Simulation summary

crystal & symmetry & functional & remark & hole mass (harmonic mean over directions) [m_e] \\
\hline
O6 Ta1 Ti1 V1 & #102 & r2SCAN meta-GGA & doubtful & 2.130 \\
KInS2 & P3m1 & AM05 & - & 0.908 \\